DFT results

Within PET-OMat-S (machine-learned potential), the (010) surface plane of Pd8AuSn2 [Immm, orthorhombic] (10.8 Å thin film) is found to have a surface energy of 1.28 J/m².
The (110) surface of ScZrPtPd [F-43m] (7.0 Å film) was studied in MS1, where its work function equals 3.59 eV.
LaSc2NO2 [P-3m1, trigonal] was studied in r2SCAN, where its density of states within about 0.4 eV of the Fermi level equals 0.234 states/eV per atom.
The (11-20) surface plane of BaV2CoO8 [P-3, trigonal] (7.7 Å thin film) was studied in HISS, where its largest spin moment on one atom equals 1.758 μB.
The (100) surface of RuPd2NiGe2 [P42/nmc] (3.7 Å film) was studied in r2SCAN, where its density of states within about 0.2 eV of the Fermi level equals 0.684 states/eV per atom, its spin polarisation near the Fermi level equals -28.71 % and its largest spin moment on one atom equals 0.985 μB.
Within PBEsol, Ta3Mo3C4N2 [P2, monoclinic] is found to have an energy of formation of -0.57 eV per atom.
Within HISS, the (11-20) surface plane of Zr4InGeN2 [P-6m2, hexagonal] (8.1 Å thin film) is found to have a computed band gap of 0.00 eV.
Within PBEsol, Fe substituting for Pd in PdIn [Pm-3m] (1 in 16) (remark: doubtful) is found to have a net spin moment of the cell of 1.731 μB.
Ti-site Mn in Ti6Rh7Al16 [Fm-3m, cubic] (1/6 substitution) was studied in r2SCAN, where its density of states within about 0.4 eV of the Fermi level equals 0.392 states/eV per atom.
Within r2SCAN, a neutral Ru vacancy (next to 2 Cu, 6 Ru and 6 Ta) in Ta3Ru4Cu [Pmmm, orthorhombic] (32-site supercell) is found to have a mean outward shift of the defect site's first shell of neighbours of -0.035 Å and a largest shift of a host atom of 0.091 Å.
The (010) surface plane of Mg3Pd3Ga2 [Cmcm, orthorhombic] (9.9 Å thin film) was studied in PBEsol, where its computed band gap equals 0.00 eV.
Within MS2, P-site O (6-fold site) in MgFe6P4 [P-6m2, hexagonal] (1/12 substitution) (remark: doubtful: it includes the strain energy of another functional's geometry) is found to have a substitution energy of 0.07 eV.